Calculated properties

transition-state theory on r²SCAN+rVV10 predicts that the reaction C-H* + RuO4 → C-(RuO4·H)* at a full inhibitor layer of 1,3-dimethylimidazol-2-ylidene (bound by IMe + H* → C5H9N2*; 0.7 per nm²) on amorphous SiO2 with a methylated surface, used as a model of SiOCH, having 2.8 Si-CH3 and 1.4 OH per square nanometer (1.45 nm² cell, gas at 10 Pa) (remark: not checked against measurements; an unconfirmed saddle; one patch of a glass that a learned potential made; the slab may have a lower form; with estimated vibrations) has a log10 of the prefactor of the reaction from the adsorbed state in s⁻¹ at 250 °C of 11.4 and a log10 k_fwd (k_fwd in s⁻¹, adsorbed reactant) at 250 °C of 0.9.
RPBE//rev-vdW-DF2 gives the surface reaction CuCl* + B* = Cu* + BCl* on the (111) facet of Cu (remark: this method puts whole depositions too far uphill) a surface reaction energy ΔE, each adsorbate in its own cell of -1.24 eV.
r2SCAN predicts that a Na substitutional on Ga (NaGa) in GaN (charge -2) has a Na off-centering distance d_off of 0.02 angstrom.
r²SCAN+rVV10 with HSE06 band edges gives interstitial O (O(i)) in α-GeSe [Pnma, No. 62] (remark: a lower state may be missing) an E(0/2-) - E_VBM of 0.97 eV and an E_CBM - E(0/2-) of 0.39 eV.
ωB97M-V//ωB97X-D3(BJ) gives gaseous Mg(NH2)(OtBu) (name: amido(tert-butoxo)magnesium) a N 2p character of the orbital vacated on vertical ionization of 89 %, an O 2p character of the orbital vacated on vertical ionization of 8 % and an rms radius of the orbital vacated by ionization without geometry relaxation of 1.7 angstrom.
r²SCAN on r²SCAN+rVV10 geometries gives a C atom (bonded to H and 2 C; one of 2 alike) of intact adsorbed Mo(C6H6)2 on uncovered (0001) face of ruthenium (coverage 0.99 per nm²) (remark: partly dissociated, with a bond stretched by over 18%; at best metastable, as a reacted form is lower) a ground-state Bader charge of C of -0.17 e, a Bader charge of C with the core hole (hole charge included) of -1.26 e, a Bader electrons gained by the adsorbate upon core-hole creation (overestimates the charge transfer) of 0.91 and a spread of the C 1s initial-state shifts across like atoms (highest minus lowest) of 0.09 eV.
HSE06 on r²SCAN+rVV10 geometries predicts that Gd in place of Hf at the head-to-tail 90° domain wall on (011) in polar orthorhombic (Pca21) HfO2 (a twin that exchanges b and c, by the operation (a,c,b), charge -1, defect at (0.5, 0.5, 0) of the non-polar parent's cell, one defect per 74 Å² of wall, wall moving with oxygen staying in its cation tetrahedron) (remark: not checked against measurements) has a ΔE‡ for motion of the undefected domain wall, same area of wall of 0.060 eV.
LAK gives Pd2Zn [Pnma] (r2SCAN structure, axes b < a < c) a ballistic conductance per unit area across the (111) plane of 0.432 ×10¹⁵ S/m².
LDA on r²SCAN+rVV10 geometries gives a free-standing cubic (P-43m) ZrO2(111) slab with 5 cation layers (with 2 × (O replaced by NH) on each face per 45 Å² cell) (remark: not checked against measurements; the film left that phase as it relaxed, and what it became depends on the search) a surface excess energy per unit area, averaged over the top and bottom surfaces and referenced to the crystal and free NH3 and H2O at 0 K of 2.036 J/m^2 and a relative energy (references: monoclinic P21/c bulk, free NH3 and free H2O, 0 K) of 638.5 meV per cation.
r²SCAN-D4//ωB97X-D3(BJ) predicts that gaseous Mo(OMe)4⁻ (quartet, anion of: tetramethoxomolybdenum) (remark: a ground state's spin is unsure) has an electronic energy of the doublet relative to the quartet of 0.20 eV.
optB88-vdW//rev-vdW-DF2 predicts that splitting of chemisorbed Ir(CH2CHCHCH2) into a iridium adatom and adsorbed CH2CHCHCH2 on Ir(211) (remark: the same calculation in rev-vdW-DF2 missed its lab check; the barrier may be too low, as DFT didn't follow the whole path; the saddle is mainly another motion than the bond's breaking) has an energy barrier for the surface reaction from the adsorbed initial state of 0.87 eV.
ωB97M-V/C-PCM//B3LYP-D4 gives the breaking of the Si-N bond by OH⁻(aq) in SiN_x modeled as the cluster Si(NH2)2F-NHSiH3 (no further explicit waters, etchant at 1 mol/L, associative path) (remark: this method missed its lab check; the change with temperature is unreliable; with so few waters the separated reactants lie too high, so the etchant seems too reactive; ωB97M-V's Si-N barriers are far below those from measured etch rates) a common logarithm of the transition-state theory (TST) rate per bond per second in 1 molar etchant at 80 °C of 2.2.